Computed values

HSE06 on r2SCAN geometries run on F/Si(100) at a coverage of 3.4 nm⁻² (substrate initially bare with p(2×2) buckled dimers), recoil ejection of F from the surface, primary knock-on atom F in the topmost position, 1 F–Si bond to the slab, directed along the normal toward vacuum, 1.18 nm² cell, 0 K (remark: the same calculation in r2SCAN missed its lab check on differences between elements' cohesive energies) finished: energy to remove a neutral F atom to infinity without relaxation = 5.65 eV
HSE06-D3(BJ)//r2SCAN+rVV10 run on fluorinated m-HfO2(-111), F areal density 18.3 × 10¹⁴ cm⁻², ligand transfer F* + AlCl(CH3)2 → Cl* + AlF(CH3)2, which hands Cl to a top Hf atom (originally bonded to 5 F and 3 O), A = 1.31 nm² per surface cell (remark: not checked against measurements; the ligand ends on another atom; the starting site has a lower form; the surface is metastable, as it has a lower form) finished: E_rxn, isolated reactants to isolated products = 0.01 eV, energy to desorb the gaseous product = 1.08 eV
HSE06 (partly with r2SCAN force constants) + T-matrix and Boltzmann transport run on 4H-SiC (space group P63mc), In on C's site, 4H polytype, hexagonal (h) C site, charge -1, no free-carrier scattering, 1e20 defects/cm³, averaged over directions (remark: the same calculation in r2SCAN missed its lab check on dopants that give free carriers; from a small supercell, whose images affect the defect strongly) finished: LTC at 300 K with the defect modelled solely by its mass difference ΔM = 167 W/m-K
PBEsol ΔSCF on r2SCAN+rVV10 geometries run on clean Mo(110) surface, surface Mo atom (bonded to 10 Mo, and to 2 C of the adsorbate; 0.1 Å above the adsorbate-free surface's top heavy atom; one of 3 alike) beside the adsorbed product of the step RuCp2 → Ru(C5H5)* + C5H5*, adsorbed at an areal density of 0.89/nm² (remark: its lab check passed, but had no case like this; the product may have lower forms) finished: EB(Mo 3d5/2) (EF = 0, calibrated to one experimental line) = 227.81 eV, Mo 3d5/2 binding energy shift relative to the substrate peak = -0.09 eV
dielectric-dependent range-separated hybrid r2SCAN run on Na_ad on free-standing ML h-BN (remark: a further charge may be stable) finished: favoured charge state q for EF in the middle of the gap = 1 e, maximum stable defect charge q_max = 1 e, most negative thermodynamically stable charge = 0.00 e
ωB97M-V with measured sublimation enthalpies and rev-vdW-DF2's formation energy of the solid run on reaction MoCl5(g) + 13/2 SiHCl3(g) → MoSi2(s) + 9/2 SiCl4(g) + 13/2 HCl(g) (remark: this method missed its lab check) finished: change in enthalpy on reaction, ΔH, at 298 K = -1.40 eV
ωB97M-V//ωB97X-D3(BJ) run on WCl4⁺ formation via neutral loss of OH from WCl4(OH)⁺ in the gas phase (remark: not checked against measurements) finished: dissociation energy (T = 0 K) = 3.15 eV
RPBE//r2SCAN+rVV10 run on bare W(110), reaction butanal → C4H7O* + H* (by C-H scission), 1.13 nm² cell (remark: not checked against measurements) finished: ΔE, separated reactants → adsorbed products, annealed surface = -1.25 eV
r2SCAN-D4/SMD//B3LYP-D4 run on Si–O bond hydrolysis of the low-k SiCOH model cluster Si(CH3)2(OH)-OSi(OH)3 in liquid water, 3 additional explicit water molecules, pure water, associative mechanism (remark: this method missed its lab check) finished: Gibbs energy change ΔG for forming the prereaction complex from the separated reactants at 25 °C = -4.4 kJ/mol, relative free energy ΔG of the adduct IM1 at 25 °C (separated reactants taken as zero) = 108.1 kJ/mol, G(INT2, adduct) − G(separated reactants) at 25 °C = 103.7 kJ/mol, free energy of TS3 with respect to the isolated reactants at 25 °C for Si–O bond cleavage with 3 hydrogen transfers = 118.3 kJ/mol, G(product complex) − G(separated reactants) at 25 °C = 9.4 kJ/mol
DFT (r2SCAN) run on low-density amorphous InGaZnO4 (5.24 g/cm³), 96 O atoms, undefected host, quenched structure no. 5 (remark: not checked against measurements; a learned potential made the glass) finished: mean initial-state 1s binding energy of the 4 O atoms bound to 3 In minus that of all O atoms = -0.29 eV, mean initial-state ΔEB(O 1s) for the 3 sites with 3 In + 1 Ga coordination (zero at the mean of all O sites) = 0.11 eV, mean initial-state ΔEB(O 1s) for the 3 sites with 3 In + 1 Zn coordination (zero at the mean of all O sites) = -0.06 eV, mean initial-state ΔEB(O 1s) for the 11 sites with 1 In + 2 Ga coordination (zero at the mean of all O sites) = 0.28 eV, site-averaged initial-state O 1s core-electron binding energy (CEBE) shift in the 1 In + 1 Ga + 1 Zn coordination environment (25 sites, zero at the mean of all O) = -0.14 eV, site-averaged initial-state O 1s core-electron binding energy (CEBE) shift in the 1 In + 1 Ga + 2 Zn coordination environment (4 sites, zero at the mean of all O) = 0.17 eV
CCSD(T)//ωB97X-D3(BJ) run on gas-phase dissociative electron attachment e⁻ + ZrCp(NH2) → ZrCp⁻ + NH2 (remark: not checked against measurements) finished: thermodynamic threshold (T = 0 K) = 3.62 eV
CCSD(T)//ωB97X-D3(BJ) run on gas-phase dissociation GeHMe3 → GeHMe2 + CH3 (remark: not checked against measurements) finished: BDE at 0 K = 3.43 eV
PBE0-D3(BJ) on r2SCAN+rVV10 geometries run on HfSiO4 (amorphous), reaction Hf-O + H2O → Hf-OH + H-O of one molecule with one Hf-O bond, single typical site, bond length 1.98 Å, target Hf coordination: 6 O, leaving O coordination: 1 Si and 1 Hf, angle to the bond at O: 134° (remark: barely checked against measurements; a learned potential made the glass; other bonds change too; probably about 0.2 eV too low, to judge by coupled cluster on molecules; the search is unsure in glasses with a metal; includes the molecule's move from another atom, where it may react more easily; the attacked bond doesn't fully break) finished: energy barrier relative to the most stable pre-reaction complex at the bond = 1.72 eV
DFT (LDA) run on wurtzite ZnO with 16.7% Mg on the cation sublattice, (0001)-oriented film at +2% biaxial strain, single Zn40Mg8O48 special quasirandom structure (remark: the same calculation in r2SCAN+rVV10 missed its lab check) finished: ε∞,⊥ = 4.46, high-frequency dielectric constant parallel to the c axis = 4.50
transition-state theory with Eckart tunneling on ωB97M-V//ωB97X-D3(BJ) run on gas-phase oxidative addition MoCp2 + SiH4 → MoH(SiH3)Cp2 (remark: this method missed its lab check on rates; spin-contaminated; needs a change of spin, so may be far slower; may be far slower at low pressure) finished: base-10 logarithm of the high-pressure-limit probability of reaction per collision on the singlet potential energy surface at 100 °C = -9.4, base-10 logarithm of the high-pressure-limit probability of reaction per collision on the singlet potential energy surface at 200 °C = -8.2, base-10 logarithm of the high-pressure-limit probability of reaction per collision on the singlet potential energy surface at 300 °C = -7.4, base-10 logarithm of the high-pressure-limit probability of reaction per collision on the singlet potential energy surface at 400 °C = -6.8
hybrid DFT (HSE06) run on wurtzite GaN (space group P63mc), vacancy of Ga, charge -2, spin 1/2, about Cs symmetry, nucleus: Ga with 4 N at 1.85 to 1.98 Å, 3.86 Å from the atom with the most spin, mean of 2 alike finished: nuclear quadrupole coupling constant (NQCC) of gallium-69 = -30.5 MHz, EFG asymmetry parameter η = 0.19, net spin within the atom's Voronoi cell = -0.001 electrons
transition-state theory on optB88-vdW//r2SCAN+rVV10 run on clean Co(0001) surface, MoO2Cl2 adsorbed on a full inhibitor layer of acetylacetone (enol) (bound by Hacac → C5H7O2* + ½ H2; 2.7 per nm²), less one molecule per cell,, lateral cell area 1.47 nm², under 10 Pa of gas (remark: not checked against measurements; with estimated vibrations) finished: log10(θ) at adsorption-desorption equilibrium for the intact molecule, 400 °C, reactions ignored = 0.0
HSE06-D3(BJ)//r2SCAN+rVV10 run on Y2O3(111) (bixbyite, Ia-3, fluorinated surface, 3.1 F/nm²), reaction Y(acac)2* + F* + Hacac(g) → Y(acac)3* + HF(g) at a top Y atom (originally bonded to 3 O and 3 F), A = 1.94 nm² per surface cell (remark: not checked against measurements; a state may be metastable) finished: energy of reaction for ligand uptake = 0.51 eV
B2GP-PLYP-D3(BJ)//ωB97X-D3(BJ) run on gas-phase ion-pair formation e⁻ + TiCp → Ti⁺ + Cp⁻ + e⁻ (remark: not checked against measurements; a ground state's spin is unsure) finished: thermodynamic threshold (T = 0 K) = 8.48 eV
transition-state theory on rev-vdW-DF2//r2SCAN+rVV10 run on bare TiC(100), reaction HfCl4 → HfCl3* + Cl* at a full inhibitor layer of butanethiol (bound by BuSH → C4H9S* + H*; 2.5 per nm²), less one molecule per cell,, 1.21 nm² cell, gas at 10 Pa (remark: not checked against measurements; with estimated vibrations) finished: Arrhenius Ea of the reaction from the adsorbed state at 250 °C = 1.20 eV, log k (base 10, k in s⁻¹) for the surface reaction from the adsorbed state at 250 °C = 1.5, log10 of the reverse rate constant in s⁻¹ at 250 °C = 11.7, log10 of forward reaction events per site per second at 250 °C, disregarding the reverse reaction = 1.5
rev-vdW-DF2 run on CHCCHCHC on the (111) surface of nickel finished: d(C_ads–Ni_surf), shortest = 1.85 Å, d_max(C-C) within the adsorbate = 1.45 Å, maximum C-H bond length within the adsorbate = 1.10 Å
optB86b-vdW run on parallel bilayer of WSi2N4 on MoSi2N4 sliding from AbBcBbA BcCaCcB to AbBcBbA CaAbAaC stacking, registry given bottom first, anions in caps, strained to a shared lattice constant a (remark: not checked against measurements) finished: lattice parameter = 2.906 Å, change in the electrostatic potential discontinuity, top-side minus bottom-side vacuum = -278.9 mV, switchable vertical polarization in 2D (half the absolute difference in areal dipole density between the two states) = 1.235 pC/m
detailed balance with unit sticking on rev-vdW-DF2 run on cyclo-C(CHCH3)CHCHCHCH adsorbed on Ru(0001) (remark: this method missed its lab check on binding energies) finished: lg(k_des/s⁻¹) at T = 200 °C = -20.9, lg(k_des/s⁻¹) at T = 300 °C = -14.0, lg(k_des/s⁻¹) at T = 400 °C = -9.1
r2SCAN with HSE06 band edges + a hydrogenic model with r2SCAN's band mass run on c-In2O3, hafnium atom occupying an indium lattice site, 24d site, 6 oxygen neighbours, average distance 2.19 Å, growth conditions that minimize the formation energy, with hafnium at -5.26 eV and indium at -0.02 eV relative to the pure elements (remark: not checked against measurements) finished: ΔEf(q = 0) with the Fermi energy at the VBM = -0.26 eV